r²SCAN+rVV10//rev-vdW-DF2 gives the reaction Al(acac)(CH3)* → Al(acac)* + CH3* on Al-terminated RuAl(100) (acac: acetylacetonate) (remark: this method puts whole depositions too far uphill) a reaction energy with each species adsorbed separately of 1.22 eV.
r²SCAN on r²SCAN+rVV10 geometries gives an F atom (bonded to Si of the surface) of reacted XeF2 (split into Xe (with no bond to the surface), CH3F (with CH3 from the slab, with no bond to the surface) and F (on Si)) on CH3-terminated amorphous SiO2 (4.1 Si-CH3 nm⁻²) (at a coverage of 0.69/nm²) (remark: one small patch, and a learned potential made the glass; other products may be lower) a ground-state Bader charge of F of -0.85 e, a F Bader charge (core-hole state, incl. hole charge) of -0.02 e and a gain in QTAIM electron population of the adsorbate due to the core hole (exaggerates the charge transfer) of 0.17.
PBEsol ΔSCF on r²SCAN+rVV10 geometries predicts that an O atom (in CO; bonded to C) of reacted Mo(CO)6 (split into C5MoO5 (on Ge) and CO (on Ge)) on bare Ge(100), with buckled dimers (p(2×2)) (coverage 0.78 per nm²) (remark: not checked against measurements; other products may be lower; less sure, as electrons probably drifted into a level that the hole pulls down) has a core-level O 1s binding-energy shift (relative to O bonded to C in gaseous hexacarbonylmolybdenum) of -1.61 eV.
rev-vdW-DF2//r²SCAN+rVV10 gives WF6/a-HfO2 with 6.7 surface OH groups per nm² (molecular adsorbate, areal density 0.84 nm⁻²) (remark: not checked against measurements; partly dissociated, with a bond stretched by over 18%; one small patch, and a learned potential made the glass; a bond of the surface opens) an adsorption energy, defined as E(adsorbate/surface) − E(surface) − E(free adsorbate) of -1.47 eV.
HSE06-D3//r²SCAN+rVV10 predicts that Sn(NMe2)4 adsorbed on hydroxylated anatase TiO2(001), with 4.7 terminal OH per nm² (coverage 0.78 per nm², intact) (remark: not checked against measurements; the real surface's reconstruction is left out) has an adsorption energy, defined as E(adsorbate/surface) − E(surface) − E(free adsorbate) of -1.70 eV.
optB88-vdW//r²SCAN+rVV10 gives the reaction OH* + H2 → H* + H2O on Cu2O(100) with 5.6 bridging OH per nm² (a model of copper's native oxide) (1.43 nm² cell) (remark: not checked against measurements) a reaction energy including product desorption, relative to the separated reactants of 0.18 eV.
r²SCAN+rVV10 gives the reaction GeH3SiH3(g) → GeH2SiH3* + H* (dissociative adsorption) at two bonded surface atoms (bare Si and bare Si) on otherwise passivated Si(110):H surface (1.25 nm² surface cell) (remark: this method missed its lab check on barriers) an energy barrier relative to the adsorbed reactants of 0.37 eV, a ΔE‡ relative to separated reactants of -0.20 eV, an energy barrier in the reverse direction of 2.41 eV and an overall E_a (max. rise from any state to a later state) of 0.37 eV.
DLPNO-CCSD(T)/CBS//B3LYP-D4 plus ωB97M-V/SMD solvation gives the aqueous-phase reaction of F⁻ with Ge(SiH3)F2-H (SiGe cluster model) that breaks the Ge-H bond (3 additional explicit H₂O, etchant at 1 mol L⁻¹, alternative pathway (associative) rather than the lowest found) (remark: this method missed its lab check; rough, as a constrained structure stands in for a saddle; ωB97M-V's barriers for Ge and SiGe are far above those from measured etch rates) a ΔG‡ at 25 °C (maximum rise in G from the reactants or any prior minimum) of 176.3 kJ/mol.
rev-vdW-DF2 gives an adlayer of HfCp on Hf/N-terminated HfN(100) (1.03 nm² surface supercell) (remark: not checked against measurements) a mean energy of formation per adsorbate from Hf(s), CH4(g) and H2(g) at 1.0 per nm² of 5.23 eV and a mean energy of formation per adsorbate from Hf(s), CH4(g) and H2(g) at 3.9 per nm² of 4.03 eV.
PBE0-D3(BJ)//ωB97X-D3(BJ) predicts that the gas-phase dissociative electron attachment e⁻ + GeCl2(NMe2) → GeCl2 + NMe2⁻ (remark: not checked against measurements) has a thermochemical onset at 0 K of 0.85 eV.
PBEsol + Landauer transport predicts that sulfur at a Σ5 (001) twist grain boundary in face-centered cubic copper (on Cu sites, solute coverage 1.56 atoms/nm²) (remark: the same calculation in r2SCAN missed its lab check on pure metals' clean boundaries; the solute changed the boundary's structure; may not be converged) has an excess specific resistance relative to the clean boundary of 0.202 fΩ m², an ASR (area-specific resistance) of 0.362 fΩ m², a mean electron reflectance of 28.7 % and a conductance per area from the Landauer formula of 0.7916 ×10¹⁵ S/m².
B2GP-PLYP-D3(BJ)//ωB97X-D3(BJ) predicts that the electron-induced dipolar dissociation of gaseous PdI2 into I⁻ and PdI⁺ (remark: not checked against measurements; a ground state's spin is unsure) has a thermochemical onset at 0 K of 7.65 eV.
r²SCAN+rVV10 gives a polar tetragonal (P4mm) PbTiO3(001) slab between the (001) faces of two short-circuited palladium electrodes (17 cation planes thick, ending in TiO2, fcc Pd strained to fit the film, abrupt single-domain model, at the interface that the polarization points away from) (remark: not checked against measurements) a d_int (last cation plane of the film to first plane of the electrode) of 2.34 angstrom, a corrugation of the electrode plane nearest the film of 0.00 angstrom, a QTAIM charge per unit area on the closer half of the electrode of 1.60 e/nm², an average net charge on the film's outermost oxygen atoms from Bader analysis of -1.13 e and a max. height of film O above the film's terminating cation layer of 0.27 angstrom.
r²SCAN-D4//PBE0-D3(BJ) gives the gas-phase reaction AsH2(NHMe) → AsH + MeNH2 (remark: not checked against measurements; the products need a change of spin) an enthalpy of activation, ΔH‡, at T = 298 K for one step of 175.5 kJ/mol.
HISS predicts that a Si dangling bond backed by two C and one N near the nitrided SiO2/4H-SiC(11-20) interface (0.6 Å into the 4H-SiC from interface 1, total charge 0, reaction: Si-H + HCl → Si-Cl + H2) (remark: one path at one site in one model; not checked against measurements) has an E_IS − [E(neutral passivated site) + E(HCl, gas)] of 1.46 eV, a transition-state energy relative to the isolated neutral passivated site and gas-phase HCl of 2.32 eV, a ΔE of the final state (reference: passivated site alone at q = 0 and free HCl) of 0.48 eV and a reaction energy referenced to isolated reactants, with the products fully separated of -0.47 eV.
ωB97M-V//PBE0-D3(BJ) predicts that the gas-phase reaction RhCp(chd) + NH3 → Rh(NH2)(chd) + CpH (chd: 1,3-cyclohexadiene) (remark: not checked against measurements) has a ΔrH(298 K) of 205.4 kJ/mol, a G(products) − G(reactants) at 298 K and 1 bar of 195 kJ/mol, a G(products) − G(reactants) at 500 K and 1 bar of 187 kJ/mol and a G(products) − G(reactants) at 700 K and 1 bar of 179 kJ/mol.
r²SCAN with HSE06 band edges predicts that Mo on Mg's site in rutile MgF2 (P42/mnm) (remark: less sure for a partly filled d or f shell; a charge may not be stable; the host's gap may be too narrow) has a trap level E_t − E_v (0/2−) of 9.31 eV and a trap depth E_c − E_t (0/2−) of 0.15 eV.
RPBE//rev-vdW-DF2 gives Ti(NH)Cl3* → TiCl3* + NH* on N/Ti-terminated TiN(100) a barrier height from the adsorbed reactant to the transition state of 2.50 eV.
PBE0-D3(BJ)//ωB97X-D3(BJ) gives dissociative electron attachment to gas-phase SiH(vinyl) yielding C2H3⁻ and neutral SiH (remark: not checked against measurements) a thermochemical onset at 0 K of 3.00 eV.
optB88-vdW//rev-vdW-DF2 predicts that Ti(CH2)(CH3)Cp2 adsorbed on Si-terminated C54-TiSi2(111) (remark: the same calculation in rev-vdW-DF2 missed its lab check) has a formation energy, ΔE_form, using solid Ti, CH4 gas and H2 gas as references of 10.26 eV.
harmonic transition-state theory on optB88-vdW//rev-vdW-DF2 predicts that the reaction RuO4* → RuO3* + O* on Ru(0001) precovered with 7.9 NH per nm² (1.02 nm² cell) (remark: the same calculation in rev-vdW-DF2 missed its lab check on clean surfaces' barriers; the layer rearranges into a higher form than its reference, and a lower one may exist; may be too fast, as any rise to the separated fragments isn't counted) has a log10 γ (reaction probability per gas-phase collision with the surface, no blocking by the layer, 300 °C) of 0.0.
transition-state theory on optB88-vdW//r²SCAN+rVV10 (no better than guessing on published processes) gives the initial uptake of bis(cyclopentadienyl)dihydridomolybdenum with no inhibitor on bare Cu(111) surface relative to amorphous SiO2 with 4.1 OH nm⁻² (gas-phase precursor at a pressure of 10 Pa) (remark: r2SCAN+rVV10 missed its lab check on sticking probabilities; first steps on ideal surfaces, not a film's selectivity; one patch of a glass that a learned potential made; the limits are for a further step that takes 1 s or no time; the slab has a lower form; this approach missed its lab check on selectivity; uptake on Cu(111) may be too high; uptake on SiO2 may be too high) a lower bound on the base-10 logarithm of the uptake rate on Cu(111) relative to SiO2 at 150 °C of 0.0, a lower bound on the base-10 logarithm of the uptake rate on Cu(111) relative to SiO2 at 250 °C of 1.1, a maximum log10 ratio of uptake rates, Cu(111) over SiO2, at 150 °C (upper bound) of 2.9 and a maximum log10 ratio of uptake rates, Cu(111) over SiO2, at 250 °C (upper bound) of 3.2.
r²SCAN+rVV10 with HSE06 band edges gives substitutional Cl on the Te site (Cl(Te)) in zincblende TeZn (remark: such peaks were too low in GaN; this method missed its lab check on levels) a peak photon energy emitted if hole capture by the -1 charge state is radiative of 0.80 eV.
LC-ωPBE-D3(BJ)/SMD//B3LYP-D4 predicts that OH⁻-induced splitting of Hf(OH)3-OHf(OH)3 (HfO2 model cluster) at its Hf–O bond under aqueous conditions (no further explicit waters, etchant at 1 mol/L, hydrolysis) (remark: this method missed its lab check; includes the metal's uptake of water; the metal may hold too few waters; with so few waters the separated reactants lie too high, so the etchant seems too reactive; forms with a further bridge, which can be much lower, were left out) has a G_rel of the reactant complex (RC) at 25 °C, with the infinitely separated reactants set to zero of -92.5 kJ/mol, a G(TS) − ΣG(isolated reactants) for Hf–O bond cleavage at 25 °C of 7.7 kJ/mol and a Gibbs energy ΔG of the post-reactive complex relative to the reactants at infinite separation (25 °C) of 3.3 kJ/mol.